1. hydroxylated α-cristobalite SiO2(101) with 4.9 single silanols per nm², reaction O-ZrCl3* + H2O → O-ZrCl2(OH)* + HCl (co-reactant's ligand exchange; following O-H* + ZrCl4 → O-ZrCl3* + HCl; the grafted Zr is bonded to one O and one OH of the surface), slab model with a 1.63 nm² lateral cell: transition-state theory on rev-vdW-DF2//r2SCAN+rVV10 (remark: r2SCAN+rVV10 missed its lab check on barriers; the products lie above the transition state) log rate (base 10, s⁻¹ per free site) with the gas at 1 Torr as the initial state, at 200 °C 3.0, log rate (base 10, s⁻¹ per free site) with the gas at 1 Torr as the initial state, at 300 °C 3.0, log rate (base 10, s⁻¹ per free site) with the gas at 1 Torr as the initial state, at 400 °C 3.0, log10 k_ads→TS (k in s⁻¹) at 100 °C 2.7, log10 k_ads→TS (k in s⁻¹) at 200 °C 5.0, log10 k_ads→TS (k in s⁻¹) at 300 °C 6.6
2. Si(100)-(2×1) surface with every surface dimer terminated by one H per atom, etch step Cl2(g) → Cl (on a further Si) + Cl (on the site's own Si and its neighbour Si), with the surface's Si-Si (the named bond) parted (the first reaction of Cl2 near the Si-Si dimer bond of (*Si)2(*SiH)SiCl), periodic surface cell, 1.18 nm² in area: transition-state theory on r2SCAN+rVV10 (remark: this method missed its lab check on barriers; another bond may react more easily) lg(r/s⁻¹) per free surface site at 25 °C, starting from the gas at a pressure of 1 Torr -0.1, lg(r/s⁻¹) per free surface site at 250 °C, starting from the gas at a pressure of 1 Torr 1.1, lg(r/s⁻¹) per free surface site at 600 °C, starting from the gas at a pressure of 1 Torr 1.9, log10 k_ads→TS (s⁻¹) at 25 °C, adsorbed state as reactant 5.7, log10 k_ads→TS (s⁻¹) at 250 °C, adsorbed state as reactant 8.5, log10 k_ads→TS (s⁻¹) at 600 °C, adsorbed state as reactant 10.0
3. otherwise H-passivated Si(001)-2×1 surface with rebonded SB steps, reaction GeH4(g) → GeH3* + H* (dissociative adsorption) at two neighbouring rebonded atoms at a step's foot (bare Ge and bare Ge), slab model with a 4.73 nm² lateral cell: transition-state theory on HSE06-D3(BJ)//r2SCAN+rVV10 (remark: r2SCAN+rVV10 missed its lab check on barriers) log rate (base 10, s⁻¹ per free site) with the gas at 1 Torr as the initial state, at 400 °C 4.5, log rate (base 10, s⁻¹ per free site) with the gas at 1 Torr as the initial state, at 600 °C 4.2, log rate (base 10, s⁻¹ per free site) with the gas at 1 Torr as the initial state, at 800 °C 4.1, log rate (base 10, s⁻¹ per free site) with the gas at 1 Torr as the initial state, at 1000 °C 4.0, log10 k_ads→TS (k in s⁻¹) at 400 °C 10.9, log10 k_ads→TS (k in s⁻¹) at 600 °C 11.1